Computed values

compound	symmetry	method	remark	formation energy [eV per atom]
Fe5Al2	R-3m, no. 166	DFT-r2SCAN	-	-0.2
CaAlAsO	P63mc	DFT (LDA)	doubtful: it includes the strain energy of another functional's geometry	-2.0
MgAs4O8	P-1, no. 2	PBEsol+D3(BJ)	doubtful: it includes the strain energy of another functional's geometry	-1.4
Al4Se3SCl4	P1, no. 1	vdW-DF-cx	doubtful: it includes the strain energy of another functional's geometry	-1.3
SbGaTe3	P21/m	DFT (LDA)	-	-0.1
ZrTi2S3Se3	P3m1	r2SCAN+D3(BJ)	-	-1.5
Cd4Hg4S7Se	P3m1, no. 156	optB88-vdW	-	-0.6
Mn2AlPb	I4mm, no. 107	OFR2	-	0.2
YSc2InN	P4/mmm	AM05	-	-1.2
W2VSi6	C222, no. 21	DFT (LDA)	doubtful: it includes the strain energy of another functional's geometry	-0.5
Li2MgZn	Fm-3m	LAK	-	-0.1
Zr3W2AlC2	P3m1, no. 156	DFT-PBEsol	-	-0.3
ZrTiSe4	C2/m	DFT-HSE06	doubtful: it includes the strain energy of another functional's geometry	-1.4
KInO2	Pna2_1, no. 33	r2SCAN+rVV10	-	-1.7
WMo2S4Te2	Cm	r2SCAN+D3(BJ)	-	-0.8
NaRhSe2	R-3m	DFT-r2SCAN	-	-0.8
Ca2NiAuN	P4/mmm, no. 123	BLYP	-	-0.9
AgCuHgSiSe4	I-4	DFT-HSE06	-	-0.4
BeZr	Cmcm, no. 63	DFT-PBEsol	-	-0.1
BaLaCu2Sb2	P-3m1, no. 164	rSCAN	doubtful: it includes the strain energy of another functional's geometry	-0.9
Al4As3Sb	R3m, no. 160	MACE-MPA-0 (machine-learned potential)	-	-0.4
K4CdP2	R-3m, no. 166	DFT-r2SCAN	doubtful: it includes the strain energy of another functional's geometry	-0.5
Sn8SSe3Te4	R-3m, no. 166	PET-MAD-S 1.6 (machine-learned potential)	-	-0.3
PtPdS4	P2_1/c, no. 14	optB86b-vdW	doubtful: it includes the strain energy of another functional's geometry	-0.4
SrAg2GaAl	Imm2, no. 44	r2SCAN+D3(BJ)	-	-0.3
SrCuZnGa2	I-4m2, no. 119	r2SCAN+SOC	-	-0.4
HfTi2N	Cmmm, no. 65	r2SCAN-L	-	-1.1
MgNi4Sb	F-43m, no. 216	DFT-r2SCAN	-	-0.1
InAl2Ga2As5	Imm2, no. 44	DFT-PBEsol	-	-0.3
CsInS2	I4/mcm, no. 140	optB88-vdW	-	-1.2
In6AlN6Sb	R3m, no. 160	DFT-HSE06	-	0.0
Al3As2Sb	I-4m2	DFT (LDA)	doubtful: it includes the strain energy of another functional's geometry	-0.4